Simulation summary

When ordered Ge₀.₅Si₀.₅O₂ in Cmmm, no. 65 (-2% biaxial strain in the (001) plane) is calculated with PET-OMat-S (machine-learned potential), the cell volume per atom is 8.6 Å³/atom.
We ran MACE-MPA-0 (machine-learned potential) on CoNiSi₄ in R3̄m, no. 166 (-0.75% uniaxial strain along [11-20]) and found that its cell volume per atom is 13.1 Å³/atom.
We ran DFT-PBEsol on InAl₂BN₄ in Pm, no. 6 and found that its cell volume per atom is 10.4 Å³/atom.
When ordered Ga₀.₇₅Al₀.₂₅ in I4/mmm, no. 139 is calculated with DFT (LDA), the cell volume per atom is 16.9 Å³/atom.
We ran PET-OMAD-S (machine-learned potential) on La2ScIn9 in P-3m1 and found that its cell volume per atom is 24.6 Å³/atom.
We ran MACE-MPA-0+D3(BJ) (machine-learned potential) on HfZrTi2O8 in Pm (+2% biaxial strain in the (001) plane) and found that its cell volume per atom is 11.8 Å³/atom.
When Y₂Ti₂O₅S₂ in I4/mmm, no. 139 is calculated with DFT (LDA), the cell volume per atom is 14.2 Å³/atom.
When Li₂SrTaNbO₇ in I4mm, no. 107 is calculated with MACE-MPA-0 (machine-learned potential), the cell volume per atom is 12.4 Å³/atom.